First-principles data

Crystal & Space group & Case & measured & Method & Remark & Calculated VBM–CBM gap [eV] \\
\hline
ZrTiSi2 & Pmn21 & (100) surface, 5.5 Å film & - & r²SCAN & - & 0.00 \\
tetragonal Be1 Li1 P1 & P4/nmm, no. 129 & - & - & PBE & - & 1.16 \\
corundum-type In2O3 & R-3c, no. 167 & - & band gap = 3.0 eV (corundum type, approximate) & PBEsol & - & 1.17 \\
monoclinic Al1 N6 Sc5 & P2/m, no. 10 & - & - & LDA & doubtful: the gap is so narrow that the bands may be crossed or inverted & 0.04 \\
orthorhombic ordered InTe0.5S0.5 & Pmn21, no. 31 & (100) slab, 4.2 Å thick film & - & PW91 & doubtful & 0.97 \\
triclinic ordered Hf0.5Zr0.5Br3.5Cl0.5 & P1, no. 1 & - & - & PBE+D3(BJ) & - & 2.77 \\
orthorhombic B5 N2 P3 & Imm2, no. 44 & (010) slab, 7.4 Å thick film & - & PBE+D3(BJ) & - & 0.00 \\
akimotoite (MgSiO3) & R-3, no. 148 & (10-11) slab, 8.0 Å thick film & bulk MgSiO3 (enstatite, Pbca): band gap = 8.8 eV (300 K, normal-incidence specular reflectance) & PBE+D3 & - & 3.10 \\